We ran r2SCAN on Al_In at the P core of the 30° Shockley partial dislocation in InP (F-43m) (Burgers vector 1/6⟨112⟩, line along ⟨110⟩, glide plane (111), core structure: glide set, with its core atoms paired along the line, one defect per 16.7 Å of line) and found that its shortest interatomic distance to Al at the core in charge state 0 is 2.35 Å, its Loewdin partial charge of the aluminum atom at the dislocation core, for overall defect charge 0 is 0.41 e, its distance of the lowest-energy site from the dislocation core centre, charge state 0 is 6.5 Å and its excess Voronoi volume of its most stable site in the clean dislocation core, for charge state 0 is -2.6 %.